[rev-vdW-DF2] the reaction cyclo[C(CH2CH3)CH2CH2CH2CH2]* → cyclo[C(CH2CH3)CH2CH2CH2CH]* + H* on Ir(211) (remark: this method missed its lab check; the top lies below the separated reactants or products): activation barrier from the adsorbed reactant = -0.04 eV
[DFT (r2SCAN)] C at the coincidence interface of Ir(111) with Ta-terminated WC-type TaN(0001), one solute atom per 1.02 nm², matched at 16:13 surface cells, rotated by 13.9°, TaN strained by 2.7% and 2.7% (remark: this method missed its lab check; an idealized interface, with no sites tried inside the TaN; the host has moments that may be an artifact; the conductor would break within itself first): Rice-Wang change in the work of separation per solute atom (negative if embrittling) (solute on the TaN fracture surface) = -1.33 eV, change in the work of separation per area (solute on the TaN fracture surface) = -0.21 J/m²